Computed values

With DFT-r2SCAN, we obtain for Lu2Si2O7 in P43212, no. 96 an average Bader charge of Lu of 2.26 e, an average Bader charge of Si of 3.32 e and an average Bader charge of O of -1.60 e.

With r²SCAN+rVV10, we obtain for CsPaSe2 in P21/m, no. 11 an average Bader charge of Cs of 0.76 e, an average Bader charge of Pa of 1.77 e and an average Bader charge of Se of -1.26 e.